Calculated properties

DFT (r2SCAN) predicts that L-Mg2NF(110) surface (7.4 Å film) has a calculated smallest direct gap of 1.000 eV. DFT (r2SCAN) gives Zr(Y) in YSc7 (Fm-3m) (1 in 4) a lattice constant a of 9.363 Å, a mean distance from the doped site to its 12 nearest neighbours of 3.234 Å and a change in volume per atom of -1.306 %. DFT (PBEsol) predicts that ScLiSe2 (P-421m) has a calculated band gap of 0.81 eV. DFT (r2SCAN) predicts that ScAl2Si(100) surface (I-4m2) (5.8 Å film) has a surface energy of 1.30 J/m². WC predicts that neutral Sr(Ba) (site 2 of 4) in Ba9SrCa2 (P4/mmm) (24-atom cell, from the pure elements) (remark: doubtful: it includes the strain energy of another functional's geometry) has a defect formation energy of 0.06 eV. r2SCAN+D3(BJ) gives Sn3S4Se2 (C2/m) a lattice constant a of 13.83 Å, a lattice constant b of 3.717 Å, a lattice constant c of 8.807 Å, a density of 4.889 g/cm³, a mean distance to the nearest neighbour of 2.591 Å and a β of the conventional cell of 105.5 °. PET-OMAD-S+D3(BJ) (machine-learned potential) gives AlGa3Te2SSe (Cm) a volume of 25.0 Å³ per atom. DFT (PBEsol) predicts that the (010) surface of ScNiGa2 (Cmcm) (14.2 Å film) has a density of states within about 0.2 eV of the Fermi level of 0.585 states/eV per atom.